First-principles data

When the yttrium-vacancy pair (Y$_{Al}$–Va$_{O}$) in alpha-Al$_{2}$O$_{3}$ (net spin 0 μB at charge +2 and 1 μB at charge +1, in a metastable form at charge +1) is calculated with HISS (remark: such values missed their lab check), the vertical emission energy if radiative (electron capture at charge +2) is 3.50 eV, the vertical photoionization energy (electron release from charge +1) is 6.61 eV, the vertical emission energy if radiative (hole capture at charge +1) is 2.84 eV and the vertical photoionization energy (hole release from charge +2) is 5.94 eV.
We ran DFT-HSE06 on B on Si's site next to Mg on Si's site in 4H-SiC in P63mc (on the quasi-cubic site of Si and the quasi-cubic site of Si, net spin 1 μB at charge -2 and 0 μB at charge -3, in a metastable form at charge -3) (remark: the pair isn't bound at some charges; such energies were too low in their lab check) and found that its vertical emission energy if radiative (electron capture at charge -2) is 0.57 eV, its vertical photoionization energy (electron release from charge -3) is 1.42 eV, its vertical emission energy if radiative (hole capture at charge -3) is 1.72 eV and its vertical photoionization energy (hole release from charge -2) is 2.57 eV.
When Ba on Hf's site next to a vacancy of O in monoclinic HfO2 in P21/c (on the O site with 3 Hf neighbours at a mean 2.08 Å, net spin 1 μB at charge +1 and 0 μB at charge 0) is calculated with DFT-HSE06 (remark: one charge is never the lowest (negative U); such energies were too low in their lab check), the vertical emission energy if radiative (electron capture at charge +1) is 3.62 eV.
When a substitutional rhodium impurity at the hafnium site (Rh$_{Hf}$) in HfZrO$_{4}$ in Pc (net spin 1 μB at charge -4 and 0 μB at charge -5, in a metastable form at charge -5) is calculated with DFT-HSE06 (remark: it has rearranged away from the named sites; one charge is never the lowest (negative U); the host also self-traps holes; such energies were too low in their lab check), the vertical emission energy if radiative (hole capture at charge -5) is 3.95 eV.
When Ca on Ga's site in β-Ga2O3 in C2/m (on the Ga site with 6 O neighbours at a mean 2.00 Å, net spin 1 μB at charge 0 and 0 μB at charge -1) is calculated with DD-r²SCAN (remark: the host also self-traps holes; such values missed their lab check), the vertical emission energy if radiative (hole capture at charge -1) is 0.35 eV and the vertical photoionization energy (hole release from charge 0) is 3.01 eV.